rev-vdW-DF2 gives the RuCl₂(CO)₃ adsorbate on the Al termination of RuAl(100) with an existing CH₃CH(CH₂)CH₃ adlayer (1.9 CH₃CH(CH₂)CH₃ nm⁻²) (in-plane cell area 1.07 nm²) (remark: it may split as it lands) a closest Ru(ads)–Al(surf) contact of 2.80 Å, a closest O(ads)–Al(surf) contact of 2.09 Å, a closest Cl(ads)–Al(surf) contact of 2.32 Å, a longest Ru-C bond length in the adsorbate of 1.96 Å, a longest C-O bond length in the adsorbate of 1.20 Å and a longest Ru-Cl bond length in the adsorbate of 2.60 Å.